Simulation summary

* Rb<sub>3</sub>RhH<sub>6</sub>(110) (No. 225), slab thickness = 9.1 Å: r2SCAN+rVV10 electron affinity 1.56 eV
* MgCd<sub>2</sub>SSe<sub>2</sub>(100) (No. 44), slab thickness = 12.6 Å: LAK electron affinity 3.87 eV
* Rb<sub>2</sub>H<sub>2</sub>Te(010) (No. 15), slab thickness = 11.8 Å: r2SCAN electron affinity 0.82 eV
* SnGeTe2 (Pmc21), sheet, 2 layers: LDA (remark: doubtful: the cells may differ in a second way, such as a distortion that only some of them made, so their differences needn't come from the stated change) electron affinity 3.57 eV
* In8TeS2Se5 (Pm), sheet, 2 layers: HISS (remark: doubtful) electron affinity 4.12 eV
* CdSn<sub>2</sub>S<sub>3</sub> (No. 44), two-dimensional (2D) nanosheet, 2-layer stack: N12-SX (remark: doubtful: this k-mesh is coarse for a metal) electron affinity 3.33 eV
* MgPb<sub>2</sub>Sn<sub>2</sub>S<sub>5</sub>(11-20) (No. 160), slab thickness = 6.0 Å: HSE06 electron affinity 3.72 eV
* ZrPbO<sub>4</sub>(110) (No. 88), slab thickness = 7.4 Å: PBEsol electron affinity 5.44 eV